Calculated properties

With HSE06-D3(BJ), we obtain for the band of the umbrella of CH3 bonded to Si (3 modes per cell) at the reacting site before the step O-SiMe3* + SiCl4 → O-SiCl3* + SiMe3Cl (earlier: SiMe3(NMe2) binds at O-H and loses NMe2 as HNMe2) on α-cristobalite SiO2(101) slab bearing 4.9 single silanols (≡Si-OH) per square nanometer of surface (lateral cell size 1.6 nm²) (remark: such values missed their lab check in r2SCAN+rVV10) a harmonic wavenumber (intensity-weighted mean) of 1278 cm-1.